Computed values

formula & symmetry & case & functional & remark & result \\
\hline
tetragonal Be$_{12}$Mo & No. 139 & neutral point defect Vac$_{\mathrm{Mo}}$, 52-atom host supercell & HSE06 & - & density of states within about 0.4 eV of the Fermi level 0.136 states/eV per atom \\
FeCo9 & P-6m2 & C substituting for Co (site 2 of 5), 11.1% C & HSE06 & doubtful: the cell isn't fully relaxed & density of states within about 0.4 eV of the Fermi level 0.303 states/eV per atom; spin polarisation near the Fermi level -30.91 %; net spin moment of the cell 17.29 μB; largest spin moment on one atom 3.206 μB \\
tetragonal MgLa$_{12}$Al$_3$ & No. 123 & neutral point defect Vac$_{\mathrm{Al}}$ (site 1 of 2), 32-atom host supercell & PBEsol & - & density of states within about 0.4 eV of the Fermi level 1.315 states/eV per atom \\
Ga5Al3N6As2 & P3m1 & Ge substituting for As (next to 4 Ga), 1 in 6 & r2SCAN & - & density of states within about 0.4 eV of the Fermi level 0.092 states/eV per atom \\
Be2Hf & Cmmm & - & PBEsol & - & density of states within about 0.4 eV of the Fermi level 0.585 states/eV per atom \\
Hf3Ti2In3 & P63/mcm & neutral Ne interstitial, 32-atom cell & MS-PBEl & - & density of states within about 0.4 eV of the Fermi level 1.015 states/eV per atom \\
orthorhombic LaPd$_4$Zn & No. 65 & neutral point defect Vac$_{\mathrm{Zn}}$, 36-atom host supercell & r2SCAN & - & density of states within about 0.4 eV of the Fermi level 0.374 states/eV per atom \\
V3Co & Pm-3n & Pd substituting for Co, 1 in 8 & HISS & doubtful: the average over energy may be far from the value at the Fermi level itself, and can even change the other way & density of states within about 0.4 eV of the Fermi level 0.547 states/eV per atom \\
InCr3VTe8 & R3m & neutral Te vacancy (next to 3 Cr), 26-atom cell & r2SCAN+rVV10 & - & density of states within about 0.4 eV of the Fermi level 0.317 states/eV per atom; spin polarisation near the Fermi level 85.82 %; net spin moment of the cell 21.98 μB; largest spin moment on one atom 3.535 μB \\
rhombohedral V$_2$Pd$_2$C & No. 166 & - & PBEsol & - & density of states within about 0.4 eV of the Fermi level 0.874 states/eV per atom \\
tetragonal Ti$_2$ZnAl & No. 123 & neutral point defect Ti$_{\mathrm{Al}}$, 32-atom host supercell & HSE06 & - & density of states within about 0.4 eV of the Fermi level 0.740 states/eV per atom \\
trigonal HfNb$_2$VN$_4$ & No. 156 & neutral point defect Hf$_{\mathrm{Nb}}$ (site 1 of 2), 32-atom host supercell & LDA & - & density of states within about 0.4 eV of the Fermi level 0.349 states/eV per atom \\